Formula & Symmetry & Case & Method & Remark & Result \\
\hline
Cu2CdSnSe2S2 & Fmm2, no. 42 & Cu vacancy, defect formation energy minimized over growth conditions & r2SCAN with HSE06 band edges & - & formation energy at the VBM for charge state 0 0.86 eV; formation energy at the VBM for charge state -1 0.91 eV \\
Pd4Si (010) surface & Cmmm, no. 65 & terminated by 2 Pd, with Si beneath & r²SCAN & - & isotropic part of the surface stress tensor (positive for tension) 2.2 N/m \\
Nb6O (110) surface & C2/m, no. 12 & terminated by a half-occupied layer of O, with Nb beneath & r²SCAN & - & isotropic part of the surface stress tensor (positive for tension) 2.2 N/m \\
ScCo & Pm-3m & (110) surface, ending in ScCo over ScCo & r²SCAN & - & on-site magnetic moment μ of the outermost Co atoms 1.38 μ_B \\
TcOCl2 & Immm, no. 71 & - & r2SCAN+rVV10 & - & d_interlayer (bulk) 5.98 angstrom; closest atomic contact between neighboring layers 3.55 angstrom \\
K3Al2As3 & P21/m, no. 11 & Al self-interstitial & r2SCAN+rVV10 with HSE06 band edges & - & number of unpaired spins in charge state +3 0.00; number of unpaired spins in charge state +2 1; number of unpaired spins in charge state +1 0.00; number of unpaired spins in charge state 0 1; number of unpaired spins in charge state -1 0.00 \\
Ge2Te3 (10-11) surface & P-31m, no. 162 & Te-terminated, with Ge beneath & r2SCAN+rVV10 & - & outward shift δz of outer Te atoms with respect to mid-slab 0.00 angstrom \\
YbSn & P4/mmm & (001) surface, ending in half a plane of Yb over Sn & r²SCAN & - & isotropic part of the surface stress tensor (positive for tension) -0.7 N/m \\
Li4GeO4 & Cmcm, no. 63 & Li vacancy, 8g (0.15, 0.27, 0.25), in the defect's most favourable growth limit & r2SCAN with HSE06 band edges & further charges may be stable & formation energy for EF in the middle of the band gap -0.06 eV \\
CuGaSeS (11-1) surface & Cc, no. 9 & Cu-terminated, with S and Cu beneath, from the bulk band edges & r²SCAN & - & CBM depth below vacuum 4.16 eV \\
BaCu2GeS4 & P3121 & Cu vacancy & DD-RSH-CAM & - & charge-state transition level (0/-1) referenced to the VBM 0.87 eV; charge-state transition level (0/-1) under the CBM 2.19 eV \\
Bi2O2(SO4) & C2/c, no. 15 & C-on-O substitution, 8f site at (0.09, 0.36, 0.78) & DD-RSH-CAM & further charges may be stable & charge-state transition level (+4/-2) referenced to the VBM 2.97 eV; charge-state transition level (+4/-2) under the CBM 1.83 eV \\
famatinite-type Cu3AsSe4 & - & dilute Al impurity & r²SCAN & it replaces As & enthalpy of solution at saturation -0.18 eV; solute misfit volume -5.8 Å³ per solute atom \\
BiTa3O9 & P21/m & neutral Bi vacancy, Bi-rich & r²SCAN & - & defect formation enthalpy ΔHf 6.77 eV \\
TmAcWO6 & P312, no. 149 & Tm antisite on the W site & r2SCAN with HSE06 band edges & - & non-4f unpaired-electron count for net charge 0 1; non-4f unpaired-electron count for net charge -1 0.00; non-4f unpaired-electron count for net charge -2 1; non-4f unpaired-electron count for net charge -3 0.00 \\
AgFe2Mo3O12 & P-1, no. 2 & - & r2SCAN+U & - & NN Mo–O separation 1.73 angstrom; NN Fe–O separation 1.97 angstrom; NN Ag–O separation 2.25 angstrom \\